[MACE-MPA-0 (machine-learned potential)] CuHfSc2 (P4/mmm), +1% uniaxial deformation along [001], cell otherwise fixed (remark: without LO-TO splitting): maximum zone-center phonon frequency (no LO-TO splitting) = 168 cm^-1
[LDA] BaCd2O3 (Immm) (remark: without LO-TO splitting): maximum zone-center phonon frequency (no LO-TO splitting) = 419 cm^-1
[PET-OMat-S (machine-learned potential)] niobium diphosphide (NbP2) (C2/m), +3.6% uniaxial deformation along [010], cell otherwise fixed (remark: without LO-TO splitting): maximum zone-center phonon frequency (no LO-TO splitting) = 379 cm^-1
[HSE06] Hg3Pt2Sr (P6/mmm) (remark: without LO-TO splitting): maximum zone-center phonon frequency (no LO-TO splitting) = 163 cm^-1
[SevenNet-l3i5 (machine-learned potential)] CuGe2HfPd (I-4m2) (remark: without LO-TO splitting): maximum zone-center phonon frequency (no LO-TO splitting) = 325 cm^-1
[MACE-MPA-0 (machine-learned potential)] paramontroseite vanadium dioxide, biaxially strained by +2% in the (001) plane (remark: doubtful: it relaxed to a cell whose proportions differ from the given one's by over 8%; without LO-TO splitting): maximum zone-center phonon frequency (no LO-TO splitting) = 686 cm^-1; vs observed: unstrained VO2 (low-temperature phase, P21/c): highest zone-centre phonon 710 cm⁻¹ (infrared-active, E perpendicular to a_m, infrared spectroscopy)
[GGA-PBEsol] CuGeTi2 (P4/mmm), biaxially strained by -1% in the (001) plane (remark: without LO-TO splitting): maximum zone-center phonon frequency (no LO-TO splitting) = 332 cm^-1
[LDA] SrSnS2 (R-3m) (remark: without LO-TO splitting): maximum zone-center phonon frequency (no LO-TO splitting) = 245 cm^-1
[GGA-PBEsol] AgI4In (I-4), under 3 GPa pressure (remark: without LO-TO splitting): maximum zone-center phonon frequency (no LO-TO splitting) = 186 cm^-1
[r²SCAN] La2Ru2GeSi (P4mm), at 8 GPa (remark: without LO-TO splitting): maximum zone-center phonon frequency (no LO-TO splitting) = 366 cm^-1
[r2SCAN+rVV10] Se2Te2VW (P-6m2) (remark: without LO-TO splitting): maximum zone-center phonon frequency (no LO-TO splitting) = 323 cm^-1
[GGA-PBEsol] Al2InN4Sc (C2/m), biaxially strained by -0.8% in the (100) plane (remark: without LO-TO splitting): maximum zone-center phonon frequency (no LO-TO splitting) = 662 cm^-1
[optB88-vdW] SnPb3STeSe2 (Pmm2) (remark: without LO-TO splitting): maximum zone-center phonon frequency (no LO-TO splitting) = 168 cm^-1
[GGA-PBEsol] TaNi5 (P-62m), -1.5% uniaxial strain along [0001] (remark: without LO-TO splitting): maximum zone-center phonon frequency (no LO-TO splitting) = 314 cm^-1
[vdW-DF2] SrGeS2 (R-3m) (remark: without LO-TO splitting): maximum zone-center phonon frequency (no LO-TO splitting) = 240 cm^-1
[MACE-MPA-0 (machine-learned potential)] In4Al3As2Sb5 (R3m) (remark: without LO-TO splitting): maximum zone-center phonon frequency (no LO-TO splitting) = 309 cm^-1
[PET-OMAD-S (machine-learned potential)] Ti6ZnSi (Pm-3) (remark: without LO-TO splitting): maximum zone-center phonon frequency (no LO-TO splitting) = 278 cm^-1
[PET-OMAD-S (machine-learned potential)] Ge5Si3 (R3m), -1.2% uniaxial strain along [11-20] (remark: without LO-TO splitting): maximum zone-center phonon frequency (no LO-TO splitting) = 400 cm^-1
[r²SCAN] FrLuSe2 (P63/mmc) (remark: without LO-TO splitting): maximum zone-center phonon frequency (no LO-TO splitting) = 194 cm^-1
[MACE-MPA-0 (machine-learned potential)] AlB2Ga2Sb5 (Cm) (remark: without LO-TO splitting): maximum zone-center phonon frequency (no LO-TO splitting) = 431 cm^-1
[r²SCAN] Ag2BaS2 (I4/mmm) (remark: without LO-TO splitting): maximum zone-center phonon frequency (no LO-TO splitting) = 267 cm^-1
[GGA-PBEsol] BaCo2F6 (P-31m) (remark: without LO-TO splitting): maximum zone-center phonon frequency (no LO-TO splitting) = 445 cm^-1
[HSE06] hexagonal tungsten carbide (P-6m2) (remark: without LO-TO splitting): maximum zone-center phonon frequency (no LO-TO splitting) = 645 cm^-1
[SevenNet-0 (machine-learned potential)] NbMo2Si6 (C222), -1% biaxial strain in the (001) plane (remark: without LO-TO splitting): maximum zone-center phonon frequency (no LO-TO splitting) = 366 cm^-1
[optB88-vdW] Co2CuNb (Fm-3m) (remark: without LO-TO splitting): maximum zone-center phonon frequency (no LO-TO splitting) = 236 cm^-1
[r²SCAN] AlGa3Ge2Rb4Si2 (Imm2), uniaxial strain ∥ [001]: +0.8% (remark: without LO-TO splitting): maximum zone-center phonon frequency (no LO-TO splitting) = 432 cm^-1
[GGA-PBEsol] Pd2Sn3 (P-3m1), on the lattice of Pd2Ga3 (remark: without LO-TO splitting): maximum zone-center phonon frequency (no LO-TO splitting) = 275 cm^-1
[GGA-PBEsol] NbWSiC3 (P3m1) (remark: without LO-TO splitting): maximum zone-center phonon frequency (no LO-TO splitting) = 740 cm^-1
[GGA-PBEsol] GeIO6Sc (P312), with the lattice vectors of ScPbIO6 (remark: without LO-TO splitting): maximum zone-center phonon frequency (no LO-TO splitting) = 614 cm^-1
[PET-OMAD-S (machine-learned potential)] Sc6SiSn2Te3 (C2/m), under 1 GPa pressure (remark: without LO-TO splitting): maximum zone-center phonon frequency (no LO-TO splitting) = 321 cm^-1
[GGA-PBEsol] TlAgCd2F4Cl2 (I4mm), at 1 GPa (remark: without LO-TO splitting): maximum zone-center phonon frequency (no LO-TO splitting) = 454 cm^-1
[PET-MAD-S 1.6 (machine-learned potential)] IrMo (P4/mmm) (remark: without LO-TO splitting): maximum zone-center phonon frequency (no LO-TO splitting) = 162 cm^-1